{"compound": "HfCo₆Ge₄Si₂", "space_group": "P312", "method": "HISS", "remark": "doubtful: the cells may differ in a second way, such as a distortion that only some of them made, so their differences needn't come from the stated change", "density of states within about 0.4 eV of the Fermi energy [states/eV per atom]": 0.286}
{"compound": "Al₄PAsSb₂", "space_group": "Amm2", "system": "selenium incorporated on the phosphorus sublattice, substituted fraction x = 1/4", "method": "r²SCAN", "remark": "doubtful", "net μ_spin per cell [Bohr magnetons]": 0.111, "maximum site-projected spin moment [Bohr magnetons]": 0.019}
{"compound": "HgZnTe₂", "space_group": "I4̄2d", "system": "(110) surface, 13.4 Å thick layer", "method": "HSE06", "calculated direct gap E_g,dir [eV]": 1.590}
{"compound": "K₂PbSnAs₂", "space_group": "P3m1", "method": "BLYP", "average volume per atom [A^3/atom]": 36.0}
{"compound": "MgGeP₂", "space_group": "P4̄m2", "system": "neutral magnesium monovacancy, pure-element reservoirs, 32-atom supercell", "method": "r²SCAN", "defect formation energy [eV]": 3.48}
{"compound": "BaSrSn₂F₁₂", "space_group": "R3̄m", "method": "HSE06", "average volume per atom [A^3/atom]": 14.7}
{"compound": "In₃AlAs₂Sb₂", "space_group": "Pmm2", "system": "tin incorporated on the arsenic sublattice (next to 4 In), substituted fraction x = 1/8", "method": "LDA", "calculated electronic gap between occupied and empty levels [eV]": 0.000}
{"compound": "Sr₂Sn", "space_group": "Pnma", "system": "(001) surface, 15.0 Å thick layer", "method": "MACE-MPA-0 (machine-learned potential)", "surface energy γ [J/m2]": 0.45}
{"compound": "TiCr₃Te₈", "space_group": "R3̄m", "system": "two-dimensional (2D) nanosheet, 1 monolayer", "method": "r2SCAN+rVV10", "remark": "doubtful", "workfunction [eV]": 5.45}
{"compound": "Ca₂LaAg₂Ge₂", "space_group": "R3̄m", "system": "(112̄0) surface, 9.1 Å thick layer", "method": "PBEsol", "workfunction [eV]": 3.21}
{"compound": "Y₃Pd₂", "space_group": "P4/mbm", "system": "(100) surface, 7.7 Å thick layer", "method": "r2SCAN+D3(BJ)", "density of states within about 0.2 eV of the Fermi energy [states/eV per atom]": 1.074}
{"compound": "Co3Cu4Al7", "space_group": "P4/mmm", "system": "Zn substituting for Al (site 1 of 4), 14.3% Zn", "method": "PBEsol", "remark": "doubtful", "net μ_spin per cell [Bohr magnetons]": 0.621}
{"compound": "Ba₂LaCo₂TaO₈", "space_group": "P4/mmm", "system": "neutral barium monovacancy, supercell of 28 atoms", "method": "PBEsol", "density of states within about 0.4 eV of the Fermi energy [states/eV per atom]": 0.499, "spin polarisation near the Fermi level [%]": -72.39, "net μ_spin per cell [Bohr magnetons]": 10.98, "maximum site-projected spin moment [Bohr magnetons]": 2.196}
{"compound": "Y₈SnSb₃Te₄", "space_group": "R3̄m", "system": "neutral yttrium monovacancy (next to 3 Sb and 3 Te), supercell of 32 atoms", "method": "r2SCAN+SOC", "density of states within about 0.4 eV of the Fermi energy [states/eV per atom]": 0.242}
{"compound": "FePd8", "space_group": "I4/mmm", "system": "neutral O interstitial, 27-atom cell", "method": "PBEsol", "remark": "doubtful", "net μ_spin per cell [Bohr magnetons]": 15.82}
{"compound": "FePtPdNi₅", "space_group": "P4/mmm", "system": "neutral platinum monovacancy, supercell of 32 atoms", "method": "r²SCAN", "density of states within about 0.4 eV of the Fermi energy [states/eV per atom]": 0.871, "spin polarisation near the Fermi level [%]": -62.04, "net μ_spin per cell [Bohr magnetons]": 29.4, "maximum site-projected spin moment [Bohr magnetons]": 3.233}
{"compound": "ScPdCuSn", "space_group": "F4̄3m", "system": "(110) surface, 9.1 Å thick layer", "method": "HSE06", "workfunction [eV]": 4.15}
{"compound": "Ge₇Si₃C₄", "space_group": "Cm", "system": "neutral native germanium interstitial, pure-element reservoirs, 42-atom supercell", "method": "PET-OMat-S (machine-learned potential)", "defect formation energy [eV]": 1.86}
{"compound": "NiAs-type BaO", "space_group": "P6₃/mmc", "method": "rigid-ion Morse (force field)", "average volume per atom [A^3/atom]": 20.9}
{"compound": "Hf₄Ti₄NiPd₃", "space_group": "Pm", "method": "r²SCAN", "average volume per atom [A^3/atom]": 17.9}
{"compound": "Mg₂GeSe₄", "space_group": "I4̄2m", "system": "(101) surface, 5.2 Å thick layer", "method": "PBEsol", "ionisation energy [eV]": 6.31}
{"compound": "TiPtNi₃Al₅", "space_group": "P1", "system": "neutral nickel monovacancy (next to 8 Al and 4 Ni), pure-element reservoirs, 30-atom supercell", "method": "HSE06", "remark": "doubtful: it includes the strain energy of another functional's geometry", "defect formation energy [eV]": 1.39}
{"compound": "Ti2VGe2", "space_group": "P4/mbm", "method": "r²SCAN", "lattice constant a [Å]": 6.564, "c lattice constant [Å]": 3.546}
{"compound": "MgCdS₂", "space_group": "Cm", "system": "(010) surface, 10.2 Å thick layer", "method": "LDA", "electron affinity (EA) [eV]": 4.19}